First-principles data

MgYZr2C (P4/mmm) | PBEsol | electron-phonon resistivity at 300 K 49 micro-ohm cm
AlGaSc₂N₄ (P4/mmm) | PET-OMat-S+D3(BJ) (machine-learned potential) | atomic volume 10 Å^3/atom
CsH (P6₃/mmc) | PBEsol | softest optical mode frequency at q = 0 (negative if unstable) 45.89 cm⁻¹ | average high-frequency dielectric constant 3.385 | direction-averaged n(0) 1.840 | linear birefringence (e-ray index minus o-ray index) 0.047 [expt.: CsH (Fm-3m): refractive index 1.28 (at 589 nm)]
Li2ThPbSe4 (P2/m) | r2SCAN | ΔHf -1.4 eV/atom
AlZnAsS (R3m), -3.6% (0001) biaxial strain | PBEsol+D3(BJ) | atomic volume 20 Å^3/atom
Cd3Al3Sb3SO2 (Cm) | AM05 (remark: doubtful: it includes the strain energy of another functional's geometry) | ΔHf -0.5 eV/atom
SnSi₃ (Pmn2₁), cell parameters taken from GeSi₃ | r2SCAN | average nearest-neighbour interatomic distance 2.318 Å | average Sn-site bond length (4 nearest neighbors) 2.483 Å
InLaMgSr (P4mm) | PBEsol | softest optical mode frequency at q = 0 (negative if unstable) 78.12 cm⁻¹
GaInO₃ II, -0.75% uniaxial strain parallel to [112̄0] | PBEsol (remark: without LO-TO splitting) | highest phonon wavenumber at q = 0 (without LO–TO splitting) 650 cm⁻¹
KAlSi (P-6m2) | r2SCAN | calculated band gap 0.4 eV
Ge₅S₂SeTe₂ (C2/m) | MACE-MPA-0 (machine-learned potential) | atomic volume 23 Å^3/atom
ZnCoHf (Cmcm) | MACE-MPA-0 (machine-learned potential) | softest optical mode frequency at q = 0 (negative if unstable) 114.2 cm⁻¹
AlIn₄As₅ (I4̄) | HSE06 | calculated band gap 0.8 eV
Sr4PbTe3Se2 (Cm) | SevenNet-l3i5 (machine-learned potential) | G_VRH 16.23 GPa | VRH Young's modulus 41.71 GPa | maximum phonon frequency at Γ (simulation cell) 125.2 cm⁻¹ | mixing energy relative to Sr₄PbSe₅ and Sr₄PbTe₅ in the I4/m structure 15.63 meV/atom | ν_VRH 0.285 | longitudinal acoustic velocity (polycrystalline average) 3.228 km/s
ZrMgN₂ (R3̄m) | TM | calculated band gap 1.1 eV
Ag₂SiSTe₂ (Cmc2₁) | PET-OMat-S (machine-learned potential) | softest optical mode frequency at q = 0 (negative if unstable) 18.74 cm⁻¹
Ag4In3SnSb4 (Pm) | PET-OMAD-S (machine-learned potential) | G_VRH 13.34 GPa | VRH Young's modulus 37.58 GPa | maximum phonon frequency at Γ (simulation cell) 163.6 cm⁻¹ | mixing energy relative to AgInSb and AgSnSb in the Ima2 structure 0.014 meV/atom | ν_VRH 0.408 | longitudinal acoustic velocity (polycrystalline average) 3.196 km/s
CuAuV₃ (I4mm) | PET-OMat-S (machine-learned potential) | ΔHf 0.0 eV/atom
Hg6S5Se (P3m1) | PBEsol (remark: without LO-TO splitting) | highest phonon wavenumber at q = 0 (without LO–TO splitting) 280 cm⁻¹
Hg₂Cd₄SSe₅ (P3m1) | rev-vdW-DF2 (remark: doubtful: it includes the strain energy of another functional's geometry) | ΔHf -0.4 eV/atom
Cd₃PbSe₂Te₂ (Amm2) | PBEsol | incompressibility 39 GPa
Al₃PAsSb (C222₁) | PET-OMat-S+D3(BJ) (machine-learned potential) | softest optical mode frequency at q = 0 (negative if unstable) 70.67 cm⁻¹ | Tr(κL)/3 at 300 K 26.14 W/mK | mean κ_lat of the monoisotopic crystal at T = 300 K 26.44 W/mK
VMgNaO₄ (Cmcm) | PBEsol (remark: doubtful) | electron band mass 5.32 m_e
Ru₂W₃Ta (Cmmm) | HSE06 | calculated band gap 0.0 eV
In₂Si (I4/mcm) | rev-vdW-DF2 | ΔHf 0.3 eV/atom
rutile-type ZrO₂ | HSE06 | softest optical mode frequency at q = 0 (negative if unstable) 128.9 cm⁻¹
Zn₂Co₃V (P4/mmm) | SOGGA | incompressibility 210 GPa
BaSrNb2O6 (Fm-3m), at 2.5 GPa | r2SCAN (remark: without LO-TO splitting) | highest phonon wavenumber at q = 0 (without LO–TO splitting) 737 cm⁻¹
MoIr3 (P63/mmc), +2.4% biaxial strain in the (11-20) plane, other dimensions held | PBEsol (remark: without LO-TO splitting) | highest phonon wavenumber at q = 0 (without LO–TO splitting) 197 cm⁻¹
Ag₂Ru₄MoW (Amm2) | MS-PBEl (remark: doubtful: it includes the strain energy of another functional's geometry) | ΔHf 0.3 eV/atom
Cl (Cmce), pressure: 2 GPa | HSE06+D3 | maximum first-shell bond length around chlorine 1.970 Å | relative volume variation -20.48 %
GaAg₂Y₃ (P4/mmm) | LDA | atomic volume 22 Å^3/atom